At the HSE06@PBE level, GaAlN<sub>2</sub>(11-20) surface (space group P3m1) (slab thickness = 7.9 Å) shows a calculated band gap of 3.27 eV.

At the HSE06 hybrid DFT level, YAl<sub>2</sub>N<sub>3</sub>(110) surface (space group Cmc2<sub>1</sub>) (slab thickness = 15.0 Å) shows a calculated band gap of 3.01 eV.

At the DFT (PBE) level, Co<sub>2</sub>NiSi<sub>6</sub>(10-10) surface (space group P-3m1) (slab thickness = 9.9 Å) shows a calculated band gap of 0.00 eV.

According to DFT (PBE), In<sub>2</sub>GaAs<sub>2</sub>Sb(11-20) surface (space group P3m1) (slab thickness = 4.4 Å) has a calculated band gap of 1.34 eV.